Task: estimate the ωB97M(2)//PBE0-D3(BJ) result for the gas-phase reaction Ti(hmds)(OMe)3 → Ti(OMe)3 + hmds (hmds: bis(trimethylsilyl)amido) (remark: not checked against measurements).
Answer: ΔH_diss(298 K) of the bond 382.9 kJ/mol

Task: estimate the ωB97M-V//PBE0-D3(BJ) result for the gas-phase reaction RhCp(CO)(PEt3) → RhCp(PEt3) + CO (remark: not checked against measurements; a ground state's spin is unsure).
Answer: ΔH_diss(298 K) of the bond 227.7 kJ/mol, reaction free energy at 298 K and 1 bar 182 kJ/mol, reaction free energy at 500 K and 1 bar 150 kJ/mol and reaction free energy at 700 K and 1 bar 117 kJ/mol

Task: estimate the ωB97M(2)//PBE0-D3(BJ) result for the gas-phase reaction InCp → In + Cp (remark: not checked against measurements; spin-orbit coupling is treated only roughly).
Answer: ΔH_diss(298 K) of the bond 322.3 kJ/mol

Q: What does CCSD(T)//PBE0-D3(BJ) give for the gas-phase reaction Mo(OMe)6 → Mo(OMe)5 + OMe (remark: not checked against measurements)?
A: The ΔH_diss(298 K) of the bond is 235.1 kJ/mol.

Q: What does PBE0-D3(BJ) give for the gas-phase reaction SiH3(StBu) → SiH3 + StBu (remark: not checked against measurements)?
A: The ΔH_diss(298 K) of the bond is 344.2 kJ/mol and the entropy of reaction at 298 K and 1 bar is 159 J/(mol K).

Task: estimate the CCSD(T)//PBE0-D3(BJ) result for the gas-phase reaction Pt(EtCp)Me3 → PtMe3 + EtCp (remark: not checked against measurements).
Answer: ΔH_diss(298 K) of the bond 324.4 kJ/mol

Q: What does PBE0-D3(BJ) give for the gas-phase reaction Se(iPr)Cl → SeCl + iPr?
A: The ΔH_diss(298 K) of the bond is 243.6 kJ/mol and the entropy of reaction at 298 K and 1 bar is 177 J/(mol K).

Task: estimate the ωB97M-V//PBE0-D3(BJ) result for the gas-phase reaction CoCl2(py) → CoCl2 + pyridine (py: pyridine) (remark: this method missed its lab check).
Answer: ΔH_diss(298 K) of the bond 120.4 kJ/mol, reaction free energy at 298 K and 1 bar 78 kJ/mol, reaction free energy at 500 K and 1 bar 47 kJ/mol and reaction free energy at 700 K and 1 bar 16 kJ/mol